When tricarbonyl(trimethylenemethane)ruthenium adsorbed on a full inhibitor layer of thiophene (bound by thiophene → C4H3S* + ½ H2; 4.7 per nm²) on Cu (111), bare (A = 1.48 nm² per cell) is calculated with transition-state theory on r²SCAN+rVV10 (remark: not checked against measurements; with estimated vibrations), the Arrhenius parameter Ea of molecular desorption at 250 °C is 0.48 eV, the log10(ν_des / s⁻¹) for desorption of the intact molecule at 250 °C is 17.6, the log10(k_des/s⁻¹) for molecular desorption at 150 °C is 11.8 and the log10(k_des/s⁻¹) for molecular desorption at 250 °C is 12.9. We ran r²SCAN+rVV10 on H2O adsorbed on a full inhibitor layer of butyl(dimethylamino)dimethylsilane (bound by SiMe2(nBu)(NMe2) + H* → SiC6H15* + C2H7N; 2.5 per nm²) on amorphous HfO2 surface bearing 6.7 OH groups per nm² (A = 1.19 nm² per cell) (remark: one patch of a glass that a learned potential made) and found that its supercell dipole moment change due to adsorption, positive when the positive end points to the vacuum is 0.17 e Å, its ZPE correction to E_ads is 0.09 eV and its harmonic-limit adsorption entropy at 250 °C, 1 bar is -158 J/(mol K). We ran r²SCAN+rVV10 on aniline adsorbed on theta-TaN(0001), NH-terminated, with NH filling all sites of the next N layer (A = 0.89 nm² per cell) (remark: a structure isn't fully relaxed) and found that its supercell dipole moment change due to adsorption, positive when the positive end points to the vacuum is -0.18 e Å, its change in work function upon adsorption is 0.38 eV, its ZPE correction to E_ads is 0.01 eV and its harmonic-limit adsorption entropy at 250 °C, 1 bar is -158 J/(mol K). We ran rev-vdW-DF2//r²SCAN+rVV10 on the reaction MoCl5 → MoCl4* + Cl* at a full inhibitor layer of hexanethiol (bound by HexSH → C6H13S* + ½ H2; 5.9 per nm²) on Mo (110), bare (A = 1.54 nm² per cell) (remark: not checked against measurements; its electronic state is in doubt; the inhibitors move aside, over an unknown barrier) and found that its energy of the adsorbed products relative to the separated reactants is -0.80 eV. When bis(cyclopentadienyl)dimethylhafnium adsorbed on a full inhibitor layer of trimethoxy(propyl)silane (bound by Si(nPr)(OMe)3 → SiC6H15O3* + ½ H2; 1.9 per nm²), less one molecule per cell, on bare Ru(0001) (1.57 nm² cell, gas at 10 Pa) is calculated with transition-state theory on optB88-vdW//r²SCAN+rVV10 (remark: not checked against measurements; with estimated vibrations), the log10 of the equilibrium fractional coverage by the intact molecule at 250 °C, ignoring reactions is -1.1. When the reaction SiMe2(nOct)(NMe2) → C12H28NSi* + H* (by C-H scission, with the H going to the surface's N; SiMe2(nOct)(NMe2) = (dimethylamino)dimethyl(octyl)silane) on bare TiN(100) surface (A = 1.78 nm² per cell) is calculated with r²SCAN+rVV10 (remark: this method missed its lab check on barriers; crowded by its periodic images), the activation energy Ea referenced to the adsorbed state is 1.19 eV and the apparent barrier (transition state vs. separated reactants) is -0.71 eV. We ran transition-state theory on r²SCAN+rVV10 on MoCl5 adsorbed on W(110) + (2×1)-O(3-fold hollow) at θ = 1/2 (at a gas pressure of 10 Pa, in a 1.13 nm² simulation cell) (remark: not checked against measurements) and found that its log10 of the equilibrium fractional coverage by the intact molecule at 250 °C, ignoring reactions is 0.0. We ran transition-state theory on optB88-vdW//r²SCAN+rVV10 on the reaction O-[C3H9Si]* + Al(iBu)3 → O-Al(iBu)2* + [C3H9Si]iBu (Al(iBu)3 = triisobutylaluminium) at a full inhibitor layer of (dimethylamino)trimethylsilane (bound by SiMe3(NMe2) + H* → SiC3H9* + C2H7N; 2.8 per nm²), less one molecule per cell, on amorphous SiO2 with 4.1 OH per nm² (1.45 nm² cell, gas at 10 Pa) (remark: not checked against measurements; one patch of a glass that a learned potential made; the slab has a lower form; with estimated vibrations) and found that its log10[k(250 °C)/s⁻¹] for the adsorbed precursor state reacting is -10.5. We ran ωB97M-V//r²SCAN+rVV10 on the reaction N-H* + Ru(PhEt)(Et-chd) → N-Ru(PhEt)(Et-chd·H)* (Ru(PhEt)(Et-chd) = (1-ethyl-1,4-cyclohexadiene)(ethylbenzene)ruthenium) on amorphous Si3N4 with 4.3 F and 4.3 NH per nm² (1.16 nm² cell) (remark: r2SCAN+rVV10 missed its lab check on barriers; a lower path may exist; crowded by its periodic images; its edge-sharing tetrahedra may be unusually reactive; one patch of a glass that a learned potential made; the saddle may be that of another motion; the slab has a lower form) and found that its activation energy Ea referenced to the adsorbed state is 1.99 eV. We ran transition-state theory on optB88-vdW//r²SCAN+rVV10 on the reaction Ru(acac)(CO)2* + H2 → RuH(CO)2* + Hacac on amorphous Al2O3 with 7.2 OH per nm², carrying the product of O-H* + Ru(acac)2(CO)2 → O-Ru(acac)(CO)2* + Hacac (at a gas pressure of 10 Pa, in a 2.22 nm² simulation cell) (remark: not checked against measurements; one patch of a glass that a learned potential made; the slab has a lower form) and found that its Arrhenius parameter Ea for the rate constant from the adsorbed state at 250 °C is 0.92 eV, its log10[k(250 °C)/s⁻¹] for the adsorbed precursor state reacting is 3.9, its log10(k_rev/s⁻¹) at 250 °C is 6.2, its Arrhenius desorption energy E_des of the gaseous product, T = 250 °C is 0.95 eV, its base-10 logarithm of the product desorption rate constant in s⁻¹ at 250 °C is 9.3 and its log10 of the reaction probability per impingement at T = 250 °C is -6.7.